According to HSE06 at r²SCAN's lattice, Sc on Hf's site next to interstitial H in HfO2 (space group Pca21) (charge -2, C1 symmetry, local vibrational mode: the 3rd highest of 3) has a vibrational frequency in the harmonic approximation of 1115 cm⁻¹. According to r2SCAN, Be substituting for Ni in amorphous Ni60Nb40 (mean value over the sites sampled) (remark: not checked against measurements; a learned potential made the glass; only 2 sites gave a value; sites were chosen for an easy hop of the host's atom) has a migration barrier into a neighboring Ni vacancy of 0.17 eV. According to PBEsol, the band of the Si-O stretch of O bonded to Hf and Si (mixed with the C-C stretch of CH3 bonded to C; the higher in wavenumber of 2 such; one mode per cell) at the reacting site before the step (O)2Hf(NEtMe)2* + H2O → (O)2Hf(NEtMe)(OH)* + HNEtMe (earlier: Hf(NEtMe)4 binds at O-H and loses NEtMe as HNEtMe, then the grafted group loses NEtMe as HNEtMe to another O-H) on amorphous SiO2 with 4.1 OH per nm² (1.5 nm² cell) (remark: such values missed their lab check in r2SCAN+rVV10; one small patch, and a learned potential made the glass) has a vibrational frequency in the harmonic approximation of 1052 cm⁻¹. At the r²SCAN+rVV10//rev-vdW-DF2 level, the reaction Ir(C2H4)2(Cp)* + O* → Ir(C2H4)2* + cyclo[CH(O)CHCHCHCH]* on Ir(211) (remark: the same calculation in rev-vdW-DF2 missed its lab check; an adsorbate's ring lies on the surface, and has nearly left its metal; the barrier may be far too high, as the path may not begin at the reactant's lowest pose; only an estimate, as no saddle converged) shows a ΔE‡ from the separately adsorbed reactants of 2.62 eV. At the RPBE on PBEsol geometries level, Ir on Al's site at the 1/2⟨110⟩ edge dislocation in Al (space group Fm-3m) (Burgers vector 1/2⟨110⟩, line along ⟨112⟩, glide plane (111), one defect per 9.8 Å of line) (remark: the same calculation in r2SCAN missed its lab check) shows a defect–dislocation interaction energy, with attraction counted as positive of 0.29 eV. According to ωB97M-V//r²SCAN+rVV10, the reaction O-H* + (O)2MoF4* → (O)3MoF3* + HF (later ligand exchange; following O-H* + MoF6 → O-MoF5* + HF and then O-H* + O-MoF5* → (O)2MoF4* + HF; the grafted Mo is bonded to two O and one OH of the surface) on hydroxylated α-Al2O3(0001), with 15.3 bridging OH per nm² (1.37 nm² cell) (remark: r2SCAN+rVV10 missed its lab check on barriers; the path ends above the lowest product, and the step's own rise may be far lower) has an energetic span of the reaction path, desorption included (largest rise from any state to a later one) of 0.94 eV. At the rev-vdW-DF2//r²SCAN+rVV10 level, CF adsorbed on bare anatase TiO2(101) (coverage 0.86 per nm², intact) (remark: not checked against measurements; a self-trapped state could be lower; the gap nearly closes, so it's sensitive to the cell and method; at best metastable, as a reacted form is lower in r2SCAN+rVV10; a bond of the surface opens) shows a ΔE_ads (negative means binding) of -3.12 eV. At the binary-encounter-Bethe (BEB) theory on G0W0 levels//ωB97X-D3(BJ) level, gaseous W(vtms)(CO)4 (name: tetracarbonyl(vinyltrimethylsilane)tungsten) (remark: not checked against measurements) shows a total EI cross section (50 eV) of 34.6 Å², a total EI cross section (70 eV) of 36.8 Å², a total EI cross section (100 eV) of 36.0 Å², a total EI cross section (200 eV) of 28.9 Å², a total EI cross section (500 eV) of 17.2 Å² and a total EI cross section (1000 eV) of 10.5 Å². At the ωB97M-V/C-PCM//B3LYP-D4 level, OH⁻-induced Ge-H bond rupture in the Ge(GeH3)3-H germanium cluster, with N(CH3)4⁺, in water (direct reaction with 1 M pre-associated etchant without forming an adduct, 3 extra explicit solvent waters) (remark: this method missed its lab check; no saddle was found, so a constrained structure stands in for it; in ωB97M-V/SMD it lies below a neighboring minimum, so is no barrier from that side) shows a ΔG(TS1) vs. separated reactants (Ge-O forms, Ge-H breaks, 25 °C) of 120.5 kJ mol⁻¹. According to LAK on r²SCAN geometries, a Zn atom (neighbours O at 1.89, 2.00, 2.00 and 2.03 Å; nearest metal In at 3.01 Å; 2.49 Å from the defect) at interstitial H (charge +1; as a hydroxyl; nearest metals Zn at 2.5 Å, Zn at 2.5 Å, In at 2.7 Å, In at 3.0 Å and In at 3.0 Å) in amorphous oxide of In and Zn in the atomic ratio 1:1 (remark: such values missed their lab check; a learned potential made the glass) has a C_Q(⁶⁷Zn) of -21.7 MHz and an electric field gradient asymmetry parameter of 0.34. At the r2SCAN level, a Zn atom (bonded to 5 O at 1.95 to 2.33 Å) in amorphous InGaZnO_x (In/Ga/Zn molar ratio 1/3/2) (quenched structure 6, no defects) (remark: such values missed their lab check; a learned potential made the glass) shows a C_Q(⁶⁷Zn) of 21.1 MHz and an electric field gradient asymmetry parameter of 0.52. According to optB88-vdW//rev-vdW-DF2, the transfer of one hydrogen atom from SiH3Cl* to the surface, leaving SiH2Cl*, on NiSi(111) (Ni/Si-terminated, 8.6 preadsorbed CO/nm²) (1.16 nm² surface supercell) (remark: the same calculation in rev-vdW-DF2 missed its lab check on clean surfaces' barriers; the surface itself rearranges; the layer rearranges into a higher form than its reference, and a lower one may exist) has a reverse activation energy relative to the separately adsorbed products of 1.37 eV.